- Zr3Se2S [#189]: r2SCAN+rVV10 volumetric mass density 6.67 g/cc, atomization energy per atom 6.07 eV atom⁻¹, density of states at the Fermi level 0.076 per eV per atom
- Zn4H2SCl4 [#36]: r2SCAN meta-GGA volumetric mass density 2.80 g/cc, E_compound − E_competing phases 41 meV atom⁻¹, atomization energy per atom 2.59 eV atom⁻¹
- caesium metagermanate (Cs2GeO3) [#173]: r2SCAN meta-GGA volumetric mass density 4.22 g/cc, atomization energy per atom 4.17 eV atom⁻¹
- LiCa4Tl3 [#166]: r2SCAN meta-GGA volumetric mass density 5.65 g/cc, E_compound − E_competing phases -2 meV atom⁻¹, atomization energy per atom 2.47 eV atom⁻¹, density of states at the Fermi level 0.39 per eV per atom
- CaGeSi [#187]: r2SCAN meta-GGA volumetric mass density 3.57 g/cc, E_compound − E_competing phases 168 meV atom⁻¹, atomization energy per atom 3.88 eV atom⁻¹, density of states at the Fermi level 0.45 per eV per atom
- Re2RuOs [P-6m2]: r2SCAN meta-GGA volumetric mass density 19.40 g/cc, E_compound − E_competing phases 17 meV atom⁻¹, atomization energy per atom 7.46 eV atom⁻¹, density of states at the Fermi level 0.66 per eV per atom
- FeIr2 [Immm]: r2SCAN meta-GGA volumetric mass density 17.97 g/cc, E_compound − E_competing phases 97 meV atom⁻¹, atomization energy per atom 6.35 eV atom⁻¹, density of states at the Fermi level 0.95 per eV per atom
- CdCrTe2 [#122]: r2SCAN meta-GGA volumetric mass density 5.32 g/cc, E_compound − E_competing phases 136 meV atom⁻¹, atomization energy per atom 2.62 eV atom⁻¹, density of states at the Fermi level 0.41 per eV per atom